DFT results

AlSc4YN6 in C2/m; r2SCAN (remark: doubtful); CBM effective mass 0.29 mₑ
CrTe2I in C2/m, 2D sheet, number of layers: 2; r2SCAN+D3(BJ); CBM effective mass 0.52 mₑ
Zn2SnRb2Te4 in C2/m; r2SCAN (remark: doubtful); CBM effective mass 0.38 mₑ
ZnCaAsCl in R-3m; r2SCAN+D3(BJ); CBM effective mass 0.17 mₑ
BaSr3Sn2O8 in Cm; r2SCAN; CBM effective mass 0.39 mₑ
AlGa2AsSe3 in Cm; MGGAC; CBM effective mass 0.19 mₑ
Bi5SbS2Te7 in Cm; vdW-DF2 (remark: doubtful); CBM effective mass 0.15 mₑ
BiSr4Br5 in C2/m; HISS+SOC; CBM effective mass 0.30 mₑ
Bi2CaO6 in P-31m; PBEsol; CBM effective mass 0.34 mₑ
ordered Sn0.5Ge0.5Se0.5Te0.5 in R3m; LAK; CBM effective mass 0.22 mₑ
Ag2Al2TeSe3 in C2; r2SCAN; CBM effective mass 0.16 mₑ
ordered Sn0.75Ge0.25SeS in P1; TM; CBM effective mass 0.28 mₑ
Ni2PtPdHf4Si4 in Pm; PBEsol; CBM effective mass 0.81 mₑ
RuFe5Ti3Si3 in Imm2; r2SCAN (remark: doubtful); CBM effective mass 2.09 mₑ
SrAl2As2 in P63/mmc; HSE06; CBM effective mass 0.31 mₑ
ordered MoS0.5Se0.5Te in Cm, 2D sheet, number of layers: 4; rVV10 (remark: doubtful); CBM effective mass 0.74 mₑ